Simulation summary

InPt2Gd [P63/mmc] by DFT-r2SCAN (remark: metallic, and in good metals electrons carry most of the heat) → bulk/shear modulus ratio 3.15, speed of sound (longitudinal) 3.73 km/s, shear wave velocity 1.76 km/s, average sound speed v_avg 1.98 km/s, Debye temperature (Θ_D) 216 K, theoretical minimum κ_L 0.54 W m-1 K-1
Ag3Pd2Mg4 [P-3m1] by DFT-r2SCAN → colour parameter L* 91, CIELAB a* 2, CIELAB b* 30, colour coordinate C* (CIELAB) 30
InPt3Ca2Si4 [P-4m2] by DFT-r2SCAN → Ca 3d PDOS at E_F (states/eV/Ca atom) 0.27, Pt 5d PDOS at E_F (states/eV/Pt atom) 0.23, In 5s PDOS at E_F (states/eV/In atom) 0.024, In 5p PDOS at E_F (states/eV/In atom) 0.16, Si 3p PDOS at E_F (states/eV/Si atom) 0.37
Cr2CaS4 [Imma] by DFT-HSE06 → calculated band gap 1.8 eV
CoLaCa2Sr [P4/mmm] by DFT-r2SCAN → unscreened Drude plasma energy 2.39 eV, lowest bare plasma energy over all polarisations 2.05 eV, lowest plasmon energy ħω_pl 10.26 eV, plasmonic FOM (−Re ε/Im ε) at 633 nm 0.28, solar absorptance at zero transmittance 46 %, fraction of daylight transmitted by a 10-nm-thick film 35 %
MnNi2Si [Fm-3m] by r²SCAN + spin-orbit coupling → orbital moment μ_L of Ni for spins parallel to the a axis 0.020 Bohr magnetons, orbital moment μ_L of Mn for spins parallel to the a axis 0.013 Bohr magnetons
C18H10N2S2 [Pmn21] by r²SCAN + spin-orbit coupling → energy separation of the spin-split valence bands 0.00 meV, energy separation of the spin-split conduction bands 0.00 meV
Nb6SrK2Cl18 [R-3] by DFT-r2SCAN → K 3p orbital occupancy per atom 6.0, centre of gravity of the occupied K 3p states with respect to the top of the valence band -14.17 eV, Nb 4d orbital occupancy per atom 3.8, centre of gravity of the occupied Nb 4d states with respect to the top of the valence band -3.10 eV, Cl 3p orbital occupancy per atom 5.4, centre of gravity of the occupied Cl 3p states with respect to the top of the valence band -4.24 eV
ScYNa2O4 [P2/m] by DFT-r2SCAN → conduction-band effective mass 1.20 m0
Co6Ti5Zr [Cmmm] by DFT-r2SCAN → first-neighbor distance r(Ti–Co) 2.57 Å, first-neighbor distance r(Zr–Co) 2.66 Å
Ni6PdPt2 [P42/mnm] by DFT-r2SCAN → magnetic moment on the palladium atom 0.25 Bohr magnetons, magnetic moment on the platinum atom 0.36 Bohr magnetons
C10H18N2NiO8 [P21/c] by DFT-HSE06 → calculated band gap 4.4 eV
sodium aluminum molybdate (NaAlMo2O8) [C2/c] by r²SCAN shifted to the HSE06 gap → index of refraction at 589 nm approximately perpendicular to the bc-plane 1.93, index of refraction along b at a wavelength of 589 nm 1.95, index of refraction at 589 nm for light polarized 3° from the c-axis 1.97
SrYCuS3 [P21/m] by r²SCAN shifted to the HSE06 gap → calculated onset energy in excess of the band gap E_g 0.88 eV, threshold energy for direct absorption of 10 per micrometer 3.57 eV, α_dir(589 nm) 0.27 per μm, theoretical maximum power conversion efficiency of a 0.5 μm thick solar cell from direct absorption 8.8 %
Al5Rh2Hf [I4/mmm] by DFT-r2SCAN → calculated band gap 0.0 eV
Co3Fe4 [R-3m] by DFT-r2SCAN → optical absorption per unit volume of a small spherical particle in water between 400 and 700 nm 15 μm²/μm³, optical absorption per unit volume of a small spherical particle in water between 700 and 1350 nm 5.0 μm²/μm³
Ga3Nb7 [C2/m] by DFT-r2SCAN → calculated band gap 0.0 eV
Al2HgGeI8 [C2/m] by r²SCAN+rVV10 → average net Bader charge per Hg atom -0.03 e, average net Bader charge per Al atom 2.17 e, average net Bader charge per Ge atom 0.78 e, average net Bader charge per I atom -0.64 e
MgYbRb2As2 [P-4m2] by r²SCAN+rVV10 shifted to the HSE06 gap → calculated onset energy in excess of the band gap E_g 0.39 eV, threshold energy for direct absorption of 10 per micrometer 1.66 eV, α_dir(589 nm) 14 per μm, theoretical maximum power conversion efficiency of a 0.5 μm thick solar cell from direct absorption 26.4 %
Mn2NpGe2 [I4/mmm] by DFT-r2SCAN → magnitude of the Np spin magnetic moment with spin-orbit coupling 3.66 Bohr magnetons, magnitude of the Mn spin magnetic moment with spin-orbit coupling 3.60 Bohr magnetons
Cd2Li2RbF7 [I4/mmm] by DFT-r2SCAN → volume 14 Å³ per atom
Li2MnSnCl6 [R3] by r²SCAN+U → volume 23 Å³ per atom
Zr3K2OF12 [R-3m] by DFT-r2SCAN → first-neighbor distance r(Zr–F) 1.98 Å, first-neighbor distance r(Zr–O) 2.06 Å, first-neighbor distance r(K–F) 2.67 Å
CrAlLi2O4 [P2/m] by DFT-HSE06 → largest sphere-integrated Cr moment magnitude 2.43 Bohr magnetons